Compound, Symmetry, System, Theory, Remark, Volume [Å³/atom]
Hf₃VS₄Te₄, "P3m1, No. 156", -, r2SCAN+rVV10, -, 25.7
AgLaSbF, "P4/nmm, No. 129", -, PBEsol, -, 20.5
Au₂Sr₄O, "P2₁/m, No. 11", -, MACE-MPA-0 (machine-learned potential), -, 32.7
Nb₂TaSi₆, "I2₁2₁2₁, No. 24", "I212121 ordered phase, 67% dissimilar pairs", PET-MAD-S 1.6 (machine-learned potential), -, 14.4
Zn₂BeSeTe₂, "P3m1, No. 156", -, r²SCAN, -, 24.5
1T-niobium disulfide, -, uniaxially strained by -1.2% along [11̄00], rev-vdW-DF2, -, 18.7
Al₂Ga₅N₅Sb₂, "R3m, No. 160", -, PBEsol, -, 15.1
WCo, Pm-3m, -, HSE06, not the ground state, 13.6